Simulation summary

compound & space group & theory & bulk modulus K [GPa] \\
\hline
GeSn$_2$Se$_6$ & C2/m & rVV10 & 35 \\
HfZr$_3$Pd$_2$ & P4mm & HSE06 hybrid DFT & 132 \\
TaTiNb$_4$Si$_4$ & P4/m & GGA-PBEsol & 202 \\
CaThBr6 & C2/m & HSE06+D3(BJ) & 19 \\
Ba$_3$As$_2$P & P$\bar{6}$2m & PET-OMAD-S+D3(BJ) (machine-learned potential) & 39 \\
Os$_2$Se$_5$ & C2/m & GGA-PBEsol & 45 \\
TiNbGe & Ima2 & MACE-MPA-0 (machine-learned potential) & 177 \\
CaCd$_2$ZnO$_4$ & Imma & GGA-PBEsol & 127 \\
Sc$_2$SbTe & P4/mmm & GGA-PBEsol & 72 \\
MgZrIrIn & F-43m & PET-MAD-S 1.6 (machine-learned potential) & 128 \\
titanium orthosilicate (TiSiO$_4$) & I4$_1$md & MACE-MPA-0 (machine-learned potential) & 244 \\
SnSiGe2 & P-4m2 & PET-OMAD-S (machine-learned potential) & 60 \\
Ta2CoAl3 & R-3m & GGA-PBEsol & 184 \\
Ti$_2$FeIr$_2$NiAl$_2$ & P$\bar{4}$m2 & MACE-MPA-0 (machine-learned potential) & 201 \\
IrCu$_2$Al & I4/mmm & GGA-PBEsol & 197 \\
Pd$_5$PtCu$_2$ & I4/mmm & PET-OMat-S (machine-learned potential) & 171 \\
Y2SSe2 & Immm & PET-MAD-S 1.6+D3(BJ) (machine-learned potential) & 47 \\
BaScAgTe$_2$Se & Cmcm & PET-MAD-S 1.6 (machine-learned potential) & 44 \\
HfPtZn & Cmcm & SevenNet-l3i5 (machine-learned potential) & 140 \\
SbAu3 & Pmmn & GGA-PBEsol & 109 \\
calcium orthogermanate (Ca$_2$GeO$_4$) & Fddd & GGA-PBEsol & 98 \\
CuAu$_3$I$_4$ & P$\bar{4}$3m & PET-OMAD-S+D3(BJ) (machine-learned potential) & 55 \\
In$_3$AlO$_6$ & R$\bar{3}$ & GGA-PBEsol & 171 \\
Cd$_3$Zn$_2$Se$_2$Te$_3$ & R3m & GGA-PBEsol & 49 \\
ScZr$_5$ & P$\bar{6}$2m & GGA-PBEsol & 92 \\
Ta$_4$Al$_3$ & P6/mmm & PET-MAD-S 1.6 (machine-learned potential) & 175 \\
LiTaRuPb & F$\bar{4}$3m & GGA-PBEsol & 162 \\
ScGaAl & Pmma & PET-MAD-S 1.6 (machine-learned potential) & 83 \\
Mg$_3$Zn$_3$S$_2$Te$_4$ & P1 & GGA-PBEsol & 48 \\
MgCd$_2$ZnO$_4$ & R3m & MACE-MPA-0 (machine-learned potential) & 100 \\
InB$_3$N$_4$ & P$\bar{4}$3m & GFN1-xTB (tight binding) & 249 \\
RhAl$_3$ & Pm$\bar{3}$m & GGA-PBEsol & 148 \\